Simulation summary

Formula, Symmetry, Case, Theory, Remark, Result
Mn-Fe-Co-Ni compound MnFeCo₃Ni₃, No. 115, -, r²SCAN, doubtful: two programs disagree under PBEsol, spin polarisation in the vicinity of the Fermi level -47.96 %
ordered NiHf₀.₅Ti₀.₅O₃, No. 146, "+1.6% biaxial strain in (0001), no Poisson relaxation", r²SCAN, -, net magnetization 0.40 μ_B/atom
Ge1 Si1 Sn1, No. 12, -, LDA, doubtful: the gap is so narrow that the bands may be crossed or inverted, computed minimum direct energy gap 0.467 eV
ordered InP₀.₆As₀.₄, No. 44, -, PET-OMAD-S+D3(BJ) (machine-learned potential), -, VRH shear modulus G 28.66 GPa; modulus of elasticity (Hill average) 74.94 GPa; Poisson's ratio (Voigt–Reuss–Hill average) 0.308; empirically estimated Vickers hardness 4.327 GPa; polycrystalline longitudinal sound velocity 4.421 km s⁻¹; shear sound speed (polycrystalline) 2.331 km s⁻¹
SnSi3, R3m, -, GFN1-xTB (tight binding), without LO-TO splitting, highest Γ-point phonon frequency 458 cm⁻¹
yttrium aluminum nitride (YAlN₂), No. 123, at a pressure of 3 GPa, LDA, -, computed energy gap 0.66 eV
nickel germanide (Ni₂Ge), No. 194, "+2% biaxial strain in (0001), no Poisson relaxation", GGA-PBE, -, avg. NN distance r_NN 2.430 Å; shortest Ni–neighbor distance in the first coordination shell 2.372 Å; maximum first-shell Ni–neighbour separation r_max 2.692 Å
Cd2Zn3S4Se, R3m, -, GGA-PBEsol, -, atomic volume 22.0 Å³/atom
yttrium nitride (YN), No. 187, -, LDA (VWN), doubtful: it includes the strain energy of another functional's geometry, E − E_rocksalt 472.7 meV per atom
sodium antimonide (NaSb₂), No. 12, -, GGA-PBE, -, atomic volume 33.4 Å³/atom
lanthanum ruthenium arsenide (LaRu₃As₂), No. 191, -, LDA, -, D(E) averaged from about 0.2 eV below to about 0.2 eV above E_F 0.663 states/eV per atom
MnFePtNi9, P4mm, +1% biaxial strain in the (110) plane, GGA-PBE, -, net magnetization 1.01 μ_B/atom